{"compound": "gaseous SiF3(NEt2)", "system": "name: (diethylamino)trifluorosilane", "method": "G0W0@ωB97X-D3(BJ)//ωB97X-D3(BJ)", "remark": "not checked against measurements", "EB of occupied level 24 (numbered from the HOMO, degenerate levels grouped) [eV]": 38.2}